[HISS] Cu6Au5Ni (Cmmm), (010) surface plane, 5.8 Å film: calculated band gap = 0.0 eV
[HISS] Cu5Ni (P-3m1), (10-10) surface plane, 8.7 Å film (remark: doubtful: it includes the strain energy of another functional's geometry): E_surf = 1.4 J m⁻²
[DFT (LDA)] Pb2SnBr6 (R-3m), neutral Pb-on-Br antisite (site 2 of 3), 36-atom cell: net spin magnetisation per cell = 3 Bohr magnetons, largest atomic spin magnetic moment = 1.603 Bohr magnetons
[hybrid DFT (HSE06)] MgBaS2 (Pnma), (001) surface plane, 6.9 Å film: electron affinity (EA) = 3.2 eV
[DFT (r2SCAN)] AuBaO2 (P63/mmc), (11-20) surface plane, 8.4 Å film: WF = 4.6 eV
[HISS] Mn2CuSe4 (Fd-3m): largest atomic spin magnetic moment = 4.234 Bohr magnetons
[HISS] In8Al (I4/mmm), (100) surface, 15.2 Å film (remark: doubtful): density of states within about 0.2 eV of the Fermi energy = 0.404 states/eV per atom
[rigid-ion Morse (force field)] Ni4SnSiO8 (F-43m): GH = 60.37 GPa, aggregate Young's modulus Y (VRH) = 160.9 GPa, largest normal-mode wavenumber at the simulation cell's Brillouin-zone center = 917.5 cm^-1, Ni2SiO4–Ni2SnO4 mixing energy (Fd-3m endmembers as reference) = 32.22 meV/atom, Poisson's ratio from the Hill-averaged bulk and shear moduli = 0.333, longitudinal sound velocity vl (polycrystalline) = 6.483 km/s